Calculated properties

r2SCAN+rVV10 run on hydroxylated rutile SnO2(110) with 4.7 terminal OH and 4.7 bridging OH per nm², reaction O-H* + InMe2(dmp) → O-InMe(dmp)* + CH4 (first ligand exchange; dmp = 3-dimethylaminopropyl), slab model with a 1.29 nm² lateral cell (remark: other bonds change too; sensitive to the slab's thickness) finished: transition-state interatomic distance of the H–C bond made in the reaction = 1.45 Å, transition-state interatomic distance of the In–O bond made in the reaction = 2.19 Å, R(O-H) in the transition-state geometry, bond broken = 1.19 Å, R(In-C) in the transition-state geometry, bond broken = 2.36 Å, lower bound on the imaginary mode frequency at the first-order saddle point = 929 1/cm